Simulation summary

## hcp Sn (P6₃/mmc), at 1.5 GPa
DFT-r2SCAN results
remark: doubtful
average vF: 13.46 10⁵ m/s

## orthorhombic Te (Pmma)
PW91 results
remark: doubtful
average vF: 11.14 10⁵ m/s

## MgGePBi (R3m), at 8 GPa
PBE+D3(BJ) results
average vF: 9.248 10⁵ m/s

## rhombohedral AlCu (R3̄m), +0.5% biaxial strain in the (10-10) plane
DFT (LDA) results
remark: doubtful
average vF: 7.758 10⁵ m/s

## trigonal AuIn (P3̄m1)
DFT-r2SCAN results
remark: doubtful
average vF: 9.099 10⁵ m/s

## CoAgZn2 (P4/mmm), -1% biaxial strain in the (001) plane
PW91 results
average vF: 4.432 10⁵ m/s

## δ-WN (P6̄m2), +3% biaxial strain in the (0001) plane
DFT-PBEsol results
average vF: 6.981 10⁵ m/s
E_strain: 35.01 meV per atom
avg. in-plane stress (+ = tension): 18.43 GPa

## CrB-type SrSi
DFT-r2SCAN results
remark: doubtful
average vF: 3.658 10⁵ m/s

## Mn2SeTe (P3m1), on the lattice of Zn2SeTe
DFT-PBE results
average vF: 1.713 10⁵ m/s
maximum local spin moment: 4.162 μB

## B2 TaMo
optB88-vdW results
remark: doubtful
average vF: 7.860 10⁵ m/s

## InBi (P4/nmm)
DFT (LDA) results
remark: doubtful: the k-mesh, or the interpolation on it, may be too coarse
average vF: 6.214 10⁵ m/s

## hexagonal MnTe (P6₃/mmc)
DFT-PBE results
average vF: 3.297 10⁵ m/s
maximum local spin moment: 3.801 μB
measured: ordered moment = 5 μB (NiAs type, for Mn)

## tetragonal CuInAg (I4mm), on the lattice of CuInSn
DFT-PBE results
remark: doubtful
average vF: 10.83 10⁵ m/s

## cubic Li₂InMg (Fm3̄m), at 2 GPa
WC results
remark: doubtful
average vF: 10.19 10⁵ m/s

## CaSn (Cmcm), +1% uniaxial strain along [001]
WC results
remark: doubtful
average vF: 4.138 10⁵ m/s

## hexagonal NiZn (P6̄m2)
DFT-PBE results
remark: doubtful
average vF: 4.353 10⁵ m/s